1. ordered Ba₂AsCl₀.₅I₀.₅ [P2/m], neutral vacancy on the Cl sublattice, supercell size: 32 atoms, reference: pure elements: PBEsol energy of formation 4.29 eV
2. ordered Ta₀.₈₇₅Nb₀.₁₂₅C [P2/m], neutral vacancy on the C sublattice (site 3 of 4), supercell size: 32 atoms, reference: pure elements: HSE06 (remark: doubtful: it includes the strain energy of another functional's geometry) energy of formation 0.60 eV
3. TaCo₂Cu [P4/mmm], neutral Ta antisite on the Co site, supercell size: 32 atoms, reference: pure elements: HSE06 (remark: doubtful: it includes the strain energy of another functional's geometry) energy of formation 1.55 eV
4. TaRu₂RhAl₂ [P4mm], neutral Rh antisite on the Al site (next to 5 Al, 4 Rh, 4 Ru and 1 Ta), supercell size: 48 atoms, reference: pure elements: PET-OMat-S (machine-learned potential) energy of formation 1.94 eV